Computed values

| Formula | Symmetry | Case | Theory | Remark | Result |
|---|---|---|---|---|---|
| nickel zinc oxide Ni3Zn2O8 | P6_3mc | neutral nickel on the zinc site (6-fold site), 26-atom simulation cell, with respect to the elemental phases | r2SCAN meta-GGA | - | defect formation enthalpy ΔH_f 0.36 eV |
| indium nitride InN | F-43m | (110) slab, d_slab = 14.1 Å | BLYP | - | IP 4.91 eV |
| hafnium cobalt nickel silicide HfCoNiSi2 | I-4m2 | (100) slab, d_slab = 5.5 Å | PBE+rVV10L | doubtful: it includes the strain energy of another functional's geometry | specific surface energy 2.63 J/m² |
| palladium nickel germanide PdNiGe2 | Pmn2_1 | (100) slab, d_slab = 3.6 Å | GGA-PBE | - | nearest-neighbor distance averaged over all atoms 2.480 Å; film thickness measured between the outermost atomic centers 2.728 Å; minimum interatomic distance 2.480 Å |